Q: What does DFT-HSE06 give for Y2ScN3 (P-3m1)?
A: The calculated E_g is 0.99 eV.

Q: What does r2SCANh give for Sr5V3O13 (P63/m)?
A: The calculated E_g is 3.18 eV.